TiAuIn2 (P4/mmm) was studied in r2SCAN meta-GGA, where its average DOS within approximately ±0.4 eV of the Fermi level equals 0.526 states/eV per atom.